Calculated properties

When Al3As7Ga3In in R3m, no. 160 (using the InGa3Al3P7 cell parameters) is calculated with PET-OMAD-S (machine-learned potential), the arithmetic mean of the Voigt and Reuss shear moduli is 32.51 GPa, the Hill-averaged Young's modulus is 88.50 GPa, the elastic constant C11 is 156.8 GPa, the elastic constant C12 is 84.17 GPa, the elastic constant C13 is 74.88 GPa and the elastic constant C33 is 173.6 GPa.
We ran HISS on MnGe4S5 in I4 (on the lattice of MnGe4Se5) and found that its computed band gap is 1.9 eV.
When CoNi3Pd in Imm2, no. 44 is calculated with EAM (force field) (remark: without LO-TO splitting), the maximum zone-center phonon frequency (no LO-TO splitting) is 284 1/cm.
When AgCo4 in I4/m, no. 87 ((001)-plane biaxial strain: +3%) is calculated with DFT-LDA, the mean density of states in a window of roughly ±0.2 eV centred on EF is 1.031 states/eV per atom, the spin polarisation near the Fermi level is -68.69 % and the largest local magnetic moment (spin contribution) is 1.629 μ_B.